First-principles data

r2SCAN+rVV10 with HSE06 band edges gives an InTe(110) [Fm-3m]/ZrO2(100) [P42/nmc] stack (remark: this method failed a lab check: a barrier's change between two metals on one substrate) an electron barrier height of 1.67 eV and a hole barrier height of 4.02 eV.

r2SCAN+rVV10 predicts that the interface between Al(111) and MgO(110) (remark: this method failed a lab check: a work of adhesion's change between two substrates) has a W_sep of 2.00 J/m^2, a work of adhesion (lesser of the work of separation and twice the metal surface energy) of 2.00 J/m^2 and an equilibrium contact angle of 19.4 degrees.

r2SCAN+rVV10 with HSE06 band edges predicts that K2O(110) [Fm-3m] deposited on KPrO2(10-14) [R-3m] (remark: 4f levels left out) has a valence band discontinuity ΔE_v (positive if higher in the film) of 0.658 eV and a conduction band discontinuity ΔE_c (positive if higher in the film) of -1.15 eV.

r2SCAN+rVV10 predicts that a vertical BiTeCl/MoSi2N4 heterostructure of monolayers has an E_b of 13.6 meV/Å², an interfacial distance of 3.23 Å and a potential step due to the interface dipole of 0.0304 eV.

r²SCAN predicts that inverse spinel SnZn2O4 [P4122, #91] has a V/N of 12 Å3/atom.

r2SCAN+rVV10 with HSE06 band edges gives KF(100) [Fm-3m] deposited on RbO(011) [Immm], fit 2 a valence band discontinuity ΔE_v (positive if higher in the film) of -5.20 eV and a conduction band discontinuity ΔE_c (positive if higher in the film) of -0.294 eV.

r2SCAN+rVV10 gives SrCu2O2(100) [I41/amd]/MnTiO3(01-12) [R-3] a W_sep of 1.79 J/m^2, a shortest film–substrate distance of 1.86 Å and an interface dipole potential step ΔV of -1.16 eV.

r2SCAN+rVV10 gives monolayer arsenene on Sb(01-12) a work per unit area to rigidly separate the interface of 0.357 J/m^2, a vertical separation d_z at the interface of 3.35 Å, a contact work function of 4.21 eV and an E_vac(with sheet) − E_vac(without sheet) of 0.0857 eV.